First-principles data

| crystal | space group | theory | remark | result |
|---|---|---|---|---|
| Rb2HgO2(001) deposited on SrTiO3(100) | - | r2SCAN+rVV10 | - | work per unit area to separate the interface into two free surfaces 1.49 J m⁻²; shortest nearest-neighbour distance across the interface 2.17 Å; dipole potential step across the interface -4.90 eV |
| W0.25Mo0.75Se2/WSTe heterobilayer | - | HSE06 with r2SCAN's spin-orbit shift | - | calculated band gap Eg of WSTe 1.65 eV; calculated band gap Eg of W0.25Mo0.75Se2 1.78 eV |
| YPd3(111) deposited on Ta2O5(100) | - | r2SCAN+rVV10 | this method failed a lab check: work of separation | work per unit area to separate the interface into two free surfaces 1.39 J m⁻² |
| hexagonal YSi2(10-11) deposited on Co2Si(101) | - | r2SCAN+rVV10 | - | work per unit area to separate the interface into two free surfaces 3.89 J m⁻²; shortest nearest-neighbour distance across the interface 2.20 Å; work function of YSi2 minus that of Co2Si -0.843 eV |
| tetragonal GeO2(100) on BaAgP(10-10) | - | r2SCAN+rVV10 with HSE06 band edges | - | valence band discontinuity ΔEv (positive if higher in GeO2) -3.69 eV; conduction band discontinuity ΔEc (positive if higher in GeO2) -0.677 eV |
| Li2SrZn4 | I4/mmm, no. 139 | r2SCAN | - | net magnetization 0.00 μB/atom |
| monoclinic HfO2(11-1) on Ca4Sb2O(001) | - | r2SCAN+rVV10 with HSE06 band edges | - | valence band discontinuity ΔEv (positive if higher in HfO2) -4.27 eV; conduction band discontinuity ΔEc (positive if higher in HfO2) 0.0356 eV |
| cubic SrZrO3(100) deposited on Ge(110), lattice match 4 | - | r2SCAN+rVV10 | - | work per unit area to separate the interface into two free surfaces 0.972 J m⁻²; shortest nearest-neighbour distance across the interface 1.88 Å; dipole potential step across the interface -1.83 eV |